Simulation summary

tetragonal Al$_2$RhTa (P4/mmm), Ta-site Ti ($\mathrm{Ti_{Ta}}$), 1 out of 8
functional: vdW-DF2
N(E) within ~0.4 eV of E$_F$: 0.348 states/eV per atom

monoclinic FeZr$_{10}$Sb$_5$ (C2), Zr-site Ti ($\mathrm{Ti_{Zr}}$) (6-fold site), 1 out of 20
functional: HSE06 hybrid DFT
N(E) within ~0.4 eV of E$_F$: 0.523 states/eV per atom
largest local magnetic moment (spin contribution): 3.179 Bohr magnetons

tetragonal ZrCaLi$_2$As$_4$ (P4mm)
functional: DFT (PBEsol)
N(E) within ~0.4 eV of E$_F$: 0.260 states/eV per atom

orthorhombic GaCoGe (Pnma), Co-site Al ($\mathrm{Al_{Co}}$), 1 out of 8
functional: DFT (PBEsol)
N(E) within ~0.4 eV of E$_F$: 0.530 states/eV per atom